Relaxed structures from a DFT study of O on P's site at the P core of the 30° Shockley partial in InP (F-43m)

They can include metastable forms and reference structures, such as a clean host or a free molecule. Learned potentials proposed many of the starting structures, and made any amorphous part.

The defect in the dipole's cell (In288OP287, net moment 1 μB), relaxed in r2SCAN:
576
Lattice="22.3452 -20.4671 0.9988 21.172 20.4671 -0.9253 0 0 16.707" pbc="T T T"
P 13.008 9.792 -0.411
In 27.547 7.225 -0.257
P 27.522 9.785 -0.256
In 15.437 10.631 -0.279
In 29.918 10.664 -0.338
P 15.471 13.193 -0.251
P 17.862 6.333 -0.234
P 25.14 6.375 -0.198
In 20.283 7.196 -0.195
P 20.275 9.759 -0.209
In 22.689 10.617 -0.203
P 22.703 13.177 -0.162
In 17.895 14.043 -0.172
In 25.109 14.033 -0.197
P 17.973 16.601 -0.077
P 25.148 16.591 -0.113
In 20.397 17.47 -0.055
In 22.917 0.412 0.019
In 15.552 0.303 0.069
P 18.285 -3.832 0.215
In 20.693 -2.99 0.174
In 27.995 -2.978 0.232
P 32.977 -3.738 0.366
In 13.586 -2.858 0.398
In 11.206 -6.518 0.495
In 32.951 -6.318 0.48
P 11.286 -3.987 0.509
O 13.622 -0.669 0.496
P 8.763 -7.254 0.626
In 6.367 -3.008 0.74
In 35.419 -2.925 0.849
P 6.459 -0.444 0.864
In 4.111 0.466 0.992
P 42.974 -0.438 1.1
In 40.576 0.426 1.168
P 4.424 3.004 1.241
P 35.622 -0.392 1.281
In 6.875 3.833 1.29
P 6.929 6.389 1.413
In 35.925 3.887 1.519
P 10.041 -0.657 1.636
P 11.931 2.814 1.647
P 35.967 6.44 1.56
In 9.369 7.2 1.605
P 33.52 3.128 1.689
In 31.142 7.288 1.702
P 31.128 9.836 1.733
In 11.797 10.674 1.659
In 14.293 3.817 1.833
P 14.239 6.371 1.752
P 28.758 6.387 1.826
In 16.664 7.217 1.843
P 16.653 9.777 1.818
In 26.31 10.623 1.838
P 19.154 2.963 1.945
In 28.819 3.825 1.885
P 21.512 6.367 1.899
In 23.925 7.217 1.889
P 23.901 9.774 1.881
In 19.073 10.627 1.877
P 19.096 13.187 1.918
P 26.31 13.18 1.877
In 21.511 14.043 1.935
P 31.26 -0.452 1.975
In 12.374 0.276 2.028
P 26.418 2.969 1.953
In 21.573 3.811 1.961
P 21.577 16.602 2.029
In 23.989 17.468 2
P 24.159 -0.442 2.103
In 19.279 0.416 2.106
In 26.562 0.414 2.067
In 21.942 -16.619 2.25
P 16.863 -0.449 2.156
P 19.534 -17.48 2.299
P 22.008 -14.061 2.336
In 24.424 -13.21 2.338
In 21.994 -6.393 2.342
P 21.924 -3.838 2.265
In 17.109 -2.992 2.325
In 24.338 -2.992 2.268
In 33.507 0.66 2.331
In 17.198 -13.188 2.399
P 24.446 -10.651 2.372
P 17.198 -10.632 2.43
In 19.608 -9.794 2.379
In 26.867 -9.806 2.413
P 19.582 -7.238 2.364
P 26.856 -7.246 2.383
P 14.718 -3.842 2.448
P 29.232 -3.837 2.354
In 31.652 -2.949 2.391
In 14.749 -6.403 2.457
In 29.279 -6.394 2.457
In 9.97 -3.116 2.491
P 31.731 -10.689 2.555
In 12.372 -9.816 2.57
P 12.356 -7.263 2.619
P 34.166 -7.217 2.596
In 7.538 -6.438 2.722
In 36.601 -6.397 2.825
P 7.567 -3.887 2.785
In 7.866 0.434 2.809
P 36.663 -3.838 2.919
In 39.111 -3.006 3.017
P 2.999 -0.438 3.092
P 39.375 -0.456 3.238
In 0.605 0.435 3.157
In 36.983 0.376 3.351
P 8.153 2.931 3.362
P 37.099 2.961 3.572
In 10.632 3.663 3.687
P 10.6 6.264 3.697
In 34.771 7.269 3.666
In 32.375 3.986 3.804
P 32.341 6.516 3.795
In 13.001 7.206 3.824
P 13.007 9.781 3.764
In 29.923 10.655 3.835
P 17.884 6.372 3.947
In 27.549 7.233 3.915
P 27.521 9.79 3.919
In 15.432 10.633 3.896
P 15.459 13.197 3.925
P 15.523 2.962 3.962
P 30.03 2.968 3.961
In 17.945 3.815 4.026
In 25.205 3.818 4.033
P 25.143 6.376 3.975
In 20.304 7.22 3.984
P 20.286 9.778 3.967
In 22.701 10.632 3.973
P 22.719 13.192 4.013
In 17.884 14.041 4.008
In 25.129 14.051 3.98
In 30.116 0.388 4.102
P 22.799 2.967 4.056
P 17.951 16.599 4.112
P 25.199 16.614 4.063
In 20.372 17.465 4.125
P 27.723 -0.45 4.192
P 20.542 -0.438 4.184
In 22.944 0.415 4.176
P 23.14 -17.473 4.335
In 25.561 -16.612 4.335
P 13.25 -0.458 4.345
In 15.673 0.418 4.252
In 18.318 -16.626 4.396
P 25.632 -14.055 4.43
In 20.796 -13.209 4.43
P 23.206 -7.242 4.438
P 18.325 -3.846 4.399
P 25.56 -3.844 4.377
In 20.721 -2.986 4.351
In 27.98 -2.992 4.416
P 18.387 -14.062 4.475
In 28.057 -13.208 4.491
P 20.811 -10.648 4.466
P 28.093 -10.646 4.512
In 15.999 -9.797 4.533
In 23.226 -9.8 4.456
P 15.973 -7.244 4.53
In 18.378 -6.4 4.458
In 25.626 -6.4 4.46
P 32.991 -3.726 4.54
In 13.491 -3 4.518
P 13.599 -10.653 4.625
In 30.522 -9.797 4.621
P 30.534 -7.222 4.564
In 11.116 -6.361 4.685
In 32.955 -6.31 4.655
P 11.067 -3.77 4.703
P 8.734 -7.258 4.802
In 6.441 -2.997 4.913
In 35.46 -2.967 5.019
P 6.756 -0.439 4.993
In 4.307 0.428 5.132
In 33.591 0.653 5.131
P 42.894 -0.441 5.286
In 40.502 0.431 5.37
P 4.457 2.983 5.405
P 35.841 -0.468 5.484
In 6.897 3.817 5.451
P 6.939 6.379 5.571
In 35.951 3.895 5.678
P 35.975 6.445 5.743
In 9.379 7.186 5.755
In 11.797 10.674 5.831
P 11.847 2.879 5.901
P 33.562 3.105 5.862
P 14.231 6.358 5.937
In 31.135 7.294 5.902
P 31.125 9.838 5.915
In 14.277 3.794 6.024
In 28.807 3.829 6.028
P 28.751 6.389 5.999
In 16.657 7.217 6.022
P 16.65 9.778 5.993
In 26.309 10.619 6.016
P 19.187 2.975 6.124
P 26.408 2.969 6.126
In 21.598 3.821 6.141
P 21.524 6.376 6.076
In 23.935 7.22 6.065
P 23.902 9.776 6.058
In 19.073 10.627 6.053
P 19.098 13.186 6.09
P 26.3 13.174 6.061
In 21.513 14.045 6.106
P 31.463 -0.379 6.179
P 21.58 16.604 6.193
In 23.99 17.479 6.159
P 16.974 -0.44 6.293
P 24.129 -0.444 6.291
In 19.365 0.426 6.269
In 26.524 0.414 6.265
In 21.926 -16.615 6.427
P 19.515 -17.476 6.476
P 22 -14.056 6.513
In 24.415 -13.198 6.515
P 24.445 -10.64 6.548
In 21.992 -6.393 6.524
P 21.923 -3.838 6.454
P 29.257 -3.812 6.527
In 17.106 -2.991 6.47
In 24.335 -2.993 6.452
In 12.106 0.4 6.538
In 17.205 -13.188 6.578
P 17.2 -10.633 6.619
In 19.61 -9.794 6.562
In 26.868 -9.794 6.59
P 19.581 -7.238 6.553
P 26.864 -7.233 6.56
In 14.76 -6.419 6.624
In 29.29 -6.374 6.63
P 14.719 -3.866 6.571
In 31.681 -2.904 6.566
P 31.735 -10.7 6.719
In 12.373 -9.829 6.708
P 12.361 -7.28 6.709
P 34.164 -7.218 6.771
In 7.527 -6.452 6.91
In 9.929 -3.103 6.926
In 36.599 -6.401 7.014
P 7.531 -3.905 7.004
P 36.651 -3.843 7.126
In 39.092 -2.992 7.207
P 3.016 -0.425 7.186
In 7.687 0.448 7.23
In 0.618 0.437 7.276
P 39.319 -0.439 7.461
In 36.924 0.455 7.605
P 8.094 2.967 7.57
P 9.938 -0.628 7.738
P 37.1 3.011 7.762
In 34.758 7.279 7.844
In 10.565 3.746 7.916
P 10.578 6.324 7.888
P 13.008 9.793 7.941
In 32.36 3.901 7.954
P 32.348 6.456 7.963
In 12.998 7.22 8.001
In 29.907 10.641 8.015
P 15.554 2.978 8.137
P 29.991 3.001 8.128
P 17.894 6.389 8.122
In 27.546 7.217 8.098
P 20.285 9.784 8.145
P 27.512 9.774 8.098
In 15.437 10.634 8.075
P 15.471 13.196 8.102
In 30.165 0.452 8.209
P 22.806 2.967 8.242
In 17.966 3.838 8.194
In 25.212 3.817 8.216
P 25.139 6.373 8.156
In 20.313 7.229 8.159
In 22.699 10.629 8.15
P 22.702 13.186 8.192
In 17.896 14.045 8.181
In 25.108 14.036 8.158
P 25.136 16.592 8.242
P 27.767 -0.433 8.342
P 17.973 16.603 8.277
In 20.397 17.472 8.3
P 20.533 -0.432 8.396
In 15.854 0.446 8.391
In 22.937 0.414 8.376
P 23.144 -17.473 8.498
In 25.565 -16.612 8.491
In 20.703 -2.983 8.53
P 13.518 -0.478 8.479
In 18.331 -16.613 8.585
P 25.635 -14.055 8.593
In 20.799 -13.204 8.612
P 20.817 -10.645 8.647
In 23.23 -9.796 8.637
P 23.212 -7.237 8.617
In 18.363 -6.391 8.639
In 25.631 -6.392 8.637
P 18.297 -3.834 8.573
P 25.572 -3.835 8.554
In 27.993 -2.977 8.586
P 18.39 -14.051 8.661
In 28.064 -13.218 8.655
P 28.094 -10.653 8.682
In 15.983 -9.796 8.716
P 15.955 -7.239 8.72
P 30.531 -7.226 8.735
P 32.978 -3.737 8.719
In 13.548 -3.03 8.671
P 13.573 -10.63 8.806
In 30.521 -9.8 8.786
In 11.177 -6.568 8.846
In 32.952 -6.317 8.831
P 11.229 -4.052 8.857
P 8.738 -7.284 8.978
In 6.351 -3.003 9.097
In 35.42 -2.924 9.201
P 6.401 -0.44 9.227
In 4.068 0.471 9.347
P 42.974 -0.437 9.456
In 40.577 0.426 9.522
P 35.623 -0.392 9.634
P 4.409 3.007 9.592
In 6.858 3.84 9.646
P 6.923 6.397 9.762
In 35.926 3.889 9.874
P 35.967 6.442 9.917
In 9.357 7.225 9.944
P 9.983 -0.633 9.981
P 11.889 2.933 10.046
P 33.52 3.129 10.043
In 11.799 10.68 10.01
P 14.245 6.389 10.108
In 31.142 7.285 10.058
P 31.128 9.832 10.088
In 14.299 3.832 10.19
In 28.819 3.824 10.242
P 28.757 6.385 10.182
In 16.669 7.232 10.2
In 23.934 7.223 10.245
P 16.657 9.79 10.174
P 23.904 9.78 10.236
In 19.077 10.635 10.233
In 26.312 10.626 10.193
P 26.309 13.183 10.231
P 31.26 -0.45 10.329
P 19.177 2.977 10.305
P 26.417 2.968 10.311
In 21.59 3.823 10.319
P 21.522 6.378 10.254
P 19.098 13.194 10.273
In 21.513 14.047 10.291
In 26.559 0.414 10.428
P 21.578 16.605 10.386
In 23.99 17.471 10.36
P 16.947 -0.425 10.538
P 24.153 -0.439 10.474
In 12.248 0.426 10.492
In 19.343 0.429 10.489
In 21.941 -16.618 10.603
P 21.922 -3.834 10.626
In 24.337 -2.99 10.627
P 19.534 -17.48 10.652
P 22.009 -14.06 10.69
In 24.425 -13.21 10.691
P 24.447 -10.65 10.724
In 19.607 -9.791 10.737
P 19.578 -7.235 10.725
P 26.857 -7.246 10.736
In 21.991 -6.39 10.7
P 29.232 -3.837 10.707
In 17.1 -2.977 10.661
In 31.652 -2.948 10.744
In 33.507 0.661 10.684
In 17.196 -13.182 10.761
P 17.194 -10.623 10.801
In 26.869 -9.805 10.765
In 14.75 -6.398 10.818
In 29.281 -6.395 10.807
P 14.708 -3.842 10.786
In 9.967 -3.095 10.836
P 31.728 -10.67 10.9
In 12.372 -9.819 10.925
P 34.167 -7.212 10.948
P 12.357 -7.268 10.97
In 7.535 -6.434 11.073
P 7.566 -3.882 11.133
In 36.603 -6.395 11.179
In 7.837 0.437 11.153
P 36.664 -3.836 11.272
In 39.112 -3.005 11.372
P 2.993 -0.436 11.461
In 0.601 0.436 11.519
P 39.378 -0.456 11.593
In 36.985 0.376 11.705
P 8.133 2.94 11.711
P 37.101 2.962 11.926
In 34.772 7.275 12.023
In 10.582 3.762 12.062
P 10.579 6.341 12.052
P 13.009 9.795 12.119
In 32.377 3.989 12.16
P 32.343 6.519 12.151
In 13.001 7.222 12.177
In 29.924 10.66 12.187
P 15.516 2.973 12.316
P 30.031 2.97 12.317
P 17.885 6.376 12.3
P 25.144 6.376 12.333
In 20.304 7.222 12.337
In 27.55 7.235 12.271
P 20.289 9.781 12.322
P 27.523 9.792 12.274
In 15.435 10.64 12.253
In 22.703 10.634 12.328
P 15.461 13.204 12.281
In 25.134 14.054 12.335
P 22.798 2.968 12.419
In 17.938 3.819 12.373
In 25.204 3.818 12.391
P 22.724 13.195 12.368
In 17.887 14.044 12.364
P 25.21 16.617 12.418
P 27.725 -0.451 12.55
In 30.117 0.389 12.458
P 17.953 16.602 12.468
In 20.374 17.466 12.483
P 20.53 -0.433 12.593
In 15.646 0.423 12.575
In 22.937 0.415 12.555
P 23.137 -17.473 12.689
In 25.557 -16.611 12.691
P 18.309 -3.836 12.746
P 25.561 -3.845 12.732
In 20.711 -2.983 12.709
P 13.222 -0.412 12.727
In 18.32 -16.626 12.751
P 18.389 -14.062 12.831
P 25.633 -14.053 12.784
In 20.799 -13.209 12.785
In 28.058 -13.206 12.846
P 20.813 -10.648 12.821
In 23.229 -9.801 12.81
P 23.208 -7.243 12.792
In 18.37 -6.39 12.816
In 25.628 -6.401 12.814
In 27.982 -2.994 12.771
In 13.478 -2.95 12.841
P 28.094 -10.644 12.865
In 15.991 -9.768 12.901
P 15.955 -7.207 12.914
P 30.535 -7.219 12.917
P 32.992 -3.725 12.893
P 13.599 -10.646 12.984
In 30.522 -9.792 12.975
In 11.114 -6.351 13.027
In 32.956 -6.308 13.008
P 11.069 -3.761 13.042
P 8.736 -7.253 13.153
In 6.455 -2.992 13.268
In 35.461 -2.967 13.373
P 6.774 -0.434 13.358
In 4.322 0.428 13.495
In 33.593 0.654 13.483
P 42.897 -0.441 13.65
In 40.504 0.43 13.728
P 35.842 -0.468 13.837
P 4.455 2.984 13.761
In 6.892 3.818 13.805
P 6.938 6.381 13.929
In 35.952 3.896 14.032
P 35.976 6.447 14.097
In 9.369 7.209 14.126
P 11.816 2.896 14.205
P 33.564 3.106 14.215
In 11.797 10.679 14.187
P 14.228 6.362 14.287
In 31.137 7.303 14.257
P 16.651 9.775 14.348
P 31.129 9.849 14.269
In 14.226 3.796 14.362
In 28.808 3.832 14.383
P 21.514 6.367 14.431
P 28.754 6.394 14.353
In 16.653 7.212 14.376
In 23.928 7.216 14.42
P 23.902 9.774 14.413
In 19.072 10.624 14.408
In 26.311 10.623 14.371
P 19.101 13.184 14.445
P 26.312 13.18 14.415
P 31.466 -0.379 14.532
P 19.158 2.964 14.479
P 26.41 2.97 14.482
In 21.576 3.81 14.498
In 21.515 14.044 14.461
P 21.587 16.604 14.549
In 23.998 17.478 14.514
In 26.526 0.415 14.623
P 16.848 -0.442 14.689
P 24.133 -0.447 14.655
In 19.272 0.417 14.657
P 19.518 -17.478 14.83
In 21.928 -16.616 14.783
P 21.92 -3.839 14.807
In 17.092 -2.984 14.816
In 24.333 -2.996 14.807
P 22.004 -14.057 14.867
In 17.205 -13.184 14.931
In 24.418 -13.2 14.871
P 24.448 -10.642 14.901
In 19.611 -9.791 14.915
In 26.871 -9.796 14.946
P 19.579 -7.235 14.904
P 26.867 -7.235 14.914
In 21.992 -6.394 14.877
P 29.259 -3.814 14.881
In 31.682 -2.904 14.92
P 17.201 -10.627 14.972
In 29.292 -6.377 14.986
In 14.733 -6.338 15.003
P 14.671 -3.756 14.958
P 31.731 -10.682 15.082
In 12.375 -9.811 15.064
P 12.358 -7.257 15.06
P 34.164 -7.214 15.126
In 12.305 0.458 15.055
In 7.54 -6.439 15.264
In 9.966 -3.075 15.273
In 36.599 -6.399 15.369
P 7.565 -3.889 15.357
P 36.651 -3.841 15.48
P 3.033 -0.427 15.549
In 39.091 -2.991 15.561
In 0.631 0.436 15.636
In 7.766 0.448 15.579
P 39.317 -0.439 15.816
P 8.11 2.972 15.919
In 36.923 0.455 15.959
P 10.046 -0.607 16.115
P 37.101 3.011 16.115
In 10.588 3.738 16.243
P 10.581 6.319 16.248
In 34.759 7.284 16.196
In 32.362 3.904 16.306
P 32.35 6.459 16.315
In 12.997 7.219 16.352
P 15.46 2.875 16.479
P 29.994 3.002 16.48
In 17.892 3.763 16.546
In 30.171 0.454 16.562
P 22.798 2.965 16.594
In 25.207 3.818 16.569
P 20.507 -0.439 16.745
P 27.776 -0.434 16.694
In 25.57 -16.615 16.85
P 23.148 -17.474 16.855
In 18.332 -16.616 16.937
P 25.575 -3.838 16.905
P 18.393 -14.054 17.009
P 25.637 -14.058 16.951
In 20.801 -13.205 16.964
In 28.066 -13.221 17.014
P 28.094 -10.655 17.04
P 20.819 -10.646 16.997
In 23.233 -9.798 16.989
P 23.215 -7.24 16.968
In 18.362 -6.387 16.99
In 25.634 -6.394 16.99
In 15.98 -9.785 17.062
P 15.95 -7.224 17.062
P 30.531 -7.227 17.095
P 13.572 -10.624 17.158
In 30.521 -9.801 17.152
